Computed values

According to r2SCAN+rVV10, Ag5AsSe4Cl2 in #38 has an electron DOS mass mde of 0.23 m0, a Nc at 300 K of 2.8e+18 cm⁻³, an energy separation between the two lowest conduction bands of 1.40 eV, an effective mass of holes of 1.1 m0, a hole density-of-states effective mass of 2.3 m0 and a NV (300 K) of 8.7e+19 cm⁻³.

According to DFT (r2SCAN), SrNb3O7N in #8 has an electron DOS mass mde of 5.0 m0, a Nc at 300 K of 2.8e+20 cm⁻³, an energy separation between the two lowest conduction bands of 0.31 eV, an effective mass of holes of 11 m0, a hole density-of-states effective mass of 10 m0 and a NV (300 K) of 7.9e+20 cm⁻³.

At the r2SCAN+rVV10 level, Sr6Bi3As in #14 shows an electron DOS mass mde of 0.13 m0, a Nc at 300 K of 1.2e+18 cm⁻³, an energy separation between the two lowest conduction bands of 0.53 eV, an effective mass of holes of 1.6 m0, a hole density-of-states effective mass of 1.7 m0 and a NV (300 K) of 5.8e+19 cm⁻³.

At the DFT (r2SCAN) level, BaAgPb2F8 in #2 shows an electron DOS mass mde of 21 m0, a Nc at 300 K of 2.4e+21 cm⁻³, a separation between the lowest conduction band and the next one of the same spin of 3.10 eV, an effective mass of holes of 11 m0, a hole density-of-states effective mass of 9.1 m0 and a NV (300 K) of 6.8e+20 cm⁻³.

At the r2SCAN+rVV10 level, C19H16N2O in #2 shows an electron DOS mass mde of 8.2 m0, a Nc at 300 K of 5.9e+20 cm⁻³, an energy separation between the two lowest conduction bands of 0.00 eV, an effective mass of holes of 6.2 m0, a hole density-of-states effective mass of 7.4 m0 and a NV (300 K) of 5.1e+20 cm⁻³.

According to r2SCAN+rVV10, C4H3KN2O2S in #13 has an electron DOS mass mde of 9.0 m0, a Nc at 300 K of 6.7e+20 cm⁻³, an energy separation between the two lowest conduction bands of 0.00 eV, an effective mass of holes of 5.1 m0, a hole density-of-states effective mass of 6.0 m0 and a NV (300 K) of 3.7e+20 cm⁻³.

According to r2SCAN+rVV10, K3HoAc2Se6 in #12 has an electron DOS mass mde of 1.1 m0, a Nc at 300 K of 2.9e+19 cm⁻³, an energy separation between the two lowest conduction bands of 0.30 eV, an effective mass of holes of 1.2 m0, a hole density-of-states effective mass of 2.0 m0 and a NV (300 K) of 6.9e+19 cm⁻³.

At the r2SCAN+rVV10 level, Cs5S2F in #15 shows an electron DOS mass mde of 0.37 m0, a Nc at 300 K of 5.6e+18 cm⁻³, an energy separation between the two lowest conduction bands of 0.50 eV, an effective mass of holes of 6.9 m0, a hole density-of-states effective mass of 6.8 m0 and a NV (300 K) of 4.5e+20 cm⁻³.

At the r2SCAN+rVV10 level, Ba3PbBr4F4 in #99 shows an electron DOS mass mde of 0.80 m0, a Nc at 300 K of 1.8e+19 cm⁻³, an energy separation between the two lowest conduction bands of 0.99 eV, an effective mass of holes of 4.8 m0, a hole density-of-states effective mass of 9.1 m0 and a NV (300 K) of 6.9e+20 cm⁻³.

According to r2SCAN+rVV10, La2MgS4 in #62 has an electron DOS mass mde of 1.3 m0, a Nc at 300 K of 3.9e+19 cm⁻³, an energy separation between the two lowest conduction bands of 0.00 eV, an effective mass of holes of 2.5 m0, a hole density-of-states effective mass of 5.1 m0 and a NV (300 K) of 2.9e+20 cm⁻³.

At the DFT (r2SCAN) level, Al2S3 in #9 shows an electron DOS mass mde of 1.9 m0, a Nc at 300 K of 6.5e+19 cm⁻³, an energy separation between the two lowest conduction bands of 0.30 eV, an effective mass of holes of 1.8 m0, a hole density-of-states effective mass of 3.9 m0 and a NV (300 K) of 1.9e+20 cm⁻³.

According to DFT (r2SCAN), Y4Zr3O12 in #1 has an electron DOS mass mde of 2.8 m0, a Nc at 300 K of 1.2e+20 cm⁻³, an energy separation between the two lowest conduction bands of 0.20 eV, an effective mass of holes of 7.6 m0, a hole density-of-states effective mass of 16 m0 and a NV (300 K) of 1.5e+21 cm⁻³.